First-principles data

Calculations on In2Si2O7 (P21/c) with AM05 (remark: doubtful: it includes the strain energy of another functional's geometry) yield a ΔHf of -2.3 eV/atom.

Calculations on SrAg2Al3 (P6/mmm) with MS2 (remark: doubtful: it includes the strain energy of another functional's geometry) yield a ΔHf of -0.3 eV/atom.

Calculations on Mg3Sc3Zn2Al (P-62m) with DFT-PBEsol yield a ΔHf of -0.2 eV/atom.

With DFT-HSE06, we obtain for W2VMo3Cr2 (I4mm) a ΔHf of 0.2 eV/atom.